DFT results

1. amorphous InGaZnO4 quenched at 270 K/ps, O atom (neighbours Zn at 1.98 Å (which has 5 O), In at 2.05 Å (4 O), In at 2.13 Å (5 O); 2.74 Å from the defect) at interstitial H (charge -1; as H on metal; nearest metals Zn at 1.7 Å, In at 1.9 Å, Ga at 2.9 Å, In at 3.1 Å and Ga at 3.5 Å): HSE06 on r2SCAN geometries (remark: such values missed their lab check; a learned potential made the glass; usually not the lowest form at this charge; includes a lasting rearrangement of the glass) ¹⁷O quadrupolar coupling constant C_Q 6.02 MHz, asymmetry parameter η of the electric field gradient tensor 0.67
2. amorphous multicomponent oxide with In, Ga and Zn cations in a mole ratio of 1:3:2, O atom (bonded to 3 In; to 2 In and 1 Zn without the defect; 2.00 Å from the defect) at an O vacancy (charge +2; the missing O was bonded to 2 In and 2 Zn; nearest metals In at 2.0 Å, In at 2.2 Å, Zn at 2.7 Å, Zn at 3.2 Å and Zn at 3.7 Å): r²SCAN (remark: such values missed their lab check; a learned potential made the glass) ¹⁷O quadrupolar coupling constant C_Q 7.32 MHz, asymmetry parameter η of the electric field gradient tensor 0.40
3. amorphous In-Ga-Zn oxide (In:Ga:Zn = 2:1:1), O atom (neighbours Ga at 1.92 Å (which has 3 O), In at 2.15 Å (5 O), In at 2.23 Å (6 O), In at 2.39 Å (6 O); 3.2 Å from the defect) at an O vacancy (charge 0; the missing O was bonded to 1 In, 1 Ga and 1 Zn; nearest metals Ga at 1.5 Å, In at 1.9 Å, Zn at 2.5 Å, Ga at 3.4 Å and Zn at 3.5 Å): LAK on r2SCAN geometries (remark: such values missed their lab check; a learned potential made the glass) ¹⁷O quadrupolar coupling constant C_Q 1.63 MHz, asymmetry parameter η of the electric field gradient tensor 0.46
4. amorphous multicomponent oxide with In, Ga and Zn cations in a mole ratio of 1:1:4, O atom (bonded to 4 Zn at 1.93 to 2.08 Å), defect-free quenched configuration #1: HSE06 on r2SCAN geometries (remark: such values missed their lab check; a learned potential made the glass) ¹⁷O quadrupolar coupling constant C_Q -0.97 MHz
5. am-Ga2O3, O atom (bonded to 3 Ga at 1.84 to 1.91 Å), defect-free quenched configuration #3: LAK on r2SCAN geometries (remark: such values missed their lab check; a learned potential made the glass) ¹⁷O quadrupolar coupling constant C_Q 6.24 MHz
6. amorphous In-Zn-O with In:Zn = 1:5, O atom (bonded to 1 In and 3 Zn; 3.50 Å from the defect) at an O vacancy holding two H (charge 0; as two H on metals; the missing O was bonded to 3 In; nearest metals In at 2.0 Å, In at 2.3 Å, In at 2.8 Å, Zn at 3.5 Å and Zn at 3.6 Å): HSE06 on r2SCAN geometries (remark: such values missed their lab check; a learned potential made the glass) ¹⁷O quadrupolar coupling constant C_Q 2.70 MHz